Calculated properties

When La2FePt3Si4 (P-4m2) is calculated with DFT (r2SCAN), the Bader partial charge averaged over La sites is 1.61 e, the Bader partial charge averaged over Fe sites is 0.18 e, the Bader partial charge averaged over Pt sites is -1.80 e and the Bader partial charge averaged over Si sites is 0.49 e.
When HgIn4Br4 (C2/m) is calculated with r²SCAN+rVV10, the Bader partial charge averaged over Hg sites is -0.10 e, the Bader partial charge averaged over In sites is 0.71 e and the Bader partial charge averaged over Br sites is -0.68 e.
We ran DFT (r2SCAN) on TiIrPtGa (I-4m2) and found that its Bader partial charge averaged over Ti sites is 1.57 e, its Bader partial charge averaged over Ir sites is -1.07 e, its Bader partial charge averaged over Pt sites is -1.04 e and its Bader partial charge averaged over Ga sites is 0.54 e.
We ran DFT (r2SCAN) on ordered Sr0.5Ca0.5Zn (Amm2) and found that its Bader partial charge averaged over Sr sites is 1.25 e, its Bader partial charge averaged over Ca sites is 1.29 e and its Bader partial charge averaged over Zn sites is -1.27 e.
We ran DFT (r2SCAN) on Y2CuGaGe2 (Pmm2) and found that its Bader partial charge averaged over Y sites is 1.69 e, its Bader partial charge averaged over Cu sites is -0.63 e, its Bader partial charge averaged over Ga sites is -0.58 e and its Bader partial charge averaged over Ge sites is -1.08 e.
When CH6Cl3HgN (P32) is calculated with r²SCAN+rVV10, the Bader partial charge averaged over N sites is -1.12 e, the Bader partial charge averaged over H sites is 0.28 e, the Bader partial charge averaged over Hg sites is 0.90 e, the Bader partial charge averaged over C sites is 0.26 e and the Bader partial charge averaged over Cl sites is -0.57 e.
We ran r²SCAN+U on Na2CeYO4 (P2/m) and found that its Bader partial charge averaged over Na sites is 0.86 e, its Bader partial charge averaged over Ce sites is 1.99 e, its Bader partial charge averaged over Y sites is 2.16 e and its Bader partial charge averaged over O sites is -1.47 e.
We ran DFT (r2SCAN) on La5Ir2AuIn2 (P4/mbm) and found that its Bader partial charge averaged over La sites is 1.34 e, its Bader partial charge averaged over Ir sites is -1.78 e, its Bader partial charge averaged over Au sites is -1.55 e and its Bader partial charge averaged over In sites is -0.78 e.